Computed values

When interstitial hydrogen in low-density amorphous InGaZnO<sub>4</sub> (4.75 g/cm³) (H sitting 1.74 Å from the Zn it is bonded to, first O neighbour of H at 2.33 Å, defect in the 0 charge state) is calculated with DFT (r2SCAN) (remark: a learned potential made the glass), the Bader atomic charge of H is -0.12 e.